{"formula": "Ca8Sn2Te9", "sg": "P-3m1", "xc": "r²SCAN", "calculated band gap [eV]": 0.23}